{"compound": "monoclinic C13H9NO2", "space_group": "#4", "method": "r²SCAN+rVV10", "NN H–N separation [Å]": 1.01, "NN C–H separation [Å]": 1.08, "NN C–O separation [Å]": 1.24, "NN C–N separation [Å]": 1.36, "distance between nearest carbon atoms [Å]": 1.37}
{"compound": "TlAg2ICl6", "space_group": "P1", "method": "r²SCAN+rVV10", "NN Tl–Cl separation [Å]": 2.48, "NN I–Cl separation [Å]": 2.56, "NN Ag–Cl separation [Å]": 2.57}
{"compound": "trigonal VWC", "space_group": "#156", "method": "r2SCAN", "NN V–C separation [Å]": 2.02, "NN W–C separation [Å]": 2.11}
{"compound": "tetragonal ScSbO4", "space_group": "#109", "method": "r2SCAN", "NN Sb–O separation [Å]": 1.94, "NN Sc–O separation [Å]": 2.04}
{"compound": "orthorhombic Cs3Na2Cl5", "space_group": "#71", "method": "r²SCAN+rVV10", "NN Na–Cl separation [Å]": 2.68, "NN Cs–Cl separation [Å]": 3.50}
{"compound": "orthorhombic CePt", "space_group": "#63", "method": "r2SCAN", "NN Ce–Pt separation [Å]": 2.99}
{"compound": "cubic NiSi64", "space_group": "#215", "method": "r2SCAN", "distance between nearest silicon atoms [Å]": 2.35, "NN Ni–Si separation [Å]": 2.39}
{"compound": "monoclinic C14H9BrN4O", "space_group": "#12", "method": "r²SCAN+rVV10", "NN C–H separation [Å]": 1.08, "NN C–O separation [Å]": 1.22, "NN C–N separation [Å]": 1.32, "distance between nearest carbon atoms [Å]": 1.38, "NN C–Br separation [Å]": 1.88}
{"compound": "orthorhombic Ba4PtGa3", "space_group": "#25", "method": "r2SCAN", "NN Pt–Ga separation [Å]": 2.51, "distance between nearest gallium atoms [Å]": 2.56, "NN Ba–Pt separation [Å]": 3.35, "NN Ba–Ga separation [Å]": 3.39}
{"compound": "monoclinic Zr2Mo4In3C3", "space_group": "#15", "method": "r2SCAN", "NN Mo–C separation [Å]": 2.12, "NN Zr–C separation [Å]": 2.29, "distance between nearest indium atoms [Å]": 2.97}
{"compound": "hexagonal YRh2Ge", "space_group": "#194", "method": "r2SCAN", "NN Rh–Ge separation [Å]": 2.47, "NN Y–Rh separation [Å]": 3.03, "NN Y–Ge separation [Å]": 3.20}
{"compound": "rhombohedral Ti6VIn", "space_group": "#166", "method": "r2SCAN", "NN Ti–V separation [Å]": 2.71, "distance between nearest titanium atoms [Å]": 2.74, "NN Ti–In separation [Å]": 2.90}
{"compound": "cubic TaNb6Bi", "space_group": "#200", "method": "r2SCAN", "distance between nearest niobium atoms [Å]": 2.55, "NN Ta–Nb separation [Å]": 2.95, "NN Nb–Bi separation [Å]": 3.00}
{"compound": "orthorhombic CaAuGaAl", "space_group": "#36", "method": "r2SCAN", "NN Au–Al separation [Å]": 2.67, "NN Ga–Al separation [Å]": 2.67, "NN Ca–Au separation [Å]": 2.98}
{"compound": "triclinic C6H10Cu4I4N8S2", "space_group": "#2", "method": "r²SCAN+rVV10", "NN C–H separation [Å]": 1.09, "distance between nearest nitrogen atoms [Å]": 1.30, "NN C–N separation [Å]": 1.33, "NN C–S separation [Å]": 1.73, "NN Cu–N separation [Å]": 2.01, "NN Cu–I separation [Å]": 2.59}
{"compound": "monoclinic RbBiZnS3", "space_group": "#11", "method": "r²SCAN+rVV10", "NN Zn–S separation [Å]": 2.32, "NN Bi–S separation [Å]": 2.61, "NN Rb–S separation [Å]": 3.33}